Simulation summary

formula; symmetry; measured; functional; refractive index in the long-wavelength limit; ε_inf; refractive index at 589 nm; long-wavelength Δn; Δn at 589 nm; Abbe coefficient
Ta2O5; Pbam; Ta2O5 (phase not stated): refractive index = 2.28 (at 400 nm), electronic permittivity = 4.84 (refractive index squared); r²SCAN shifted to the HSE06 gap; 1.88; 3.53; 1.92; 0.080; 0.089; 29
tetragonal SnVO4; I4_1md; -; r²SCAN+U shifted to the HSE06 gap; 2.26; 5.11; 2.37; 0.063; 0.059; 14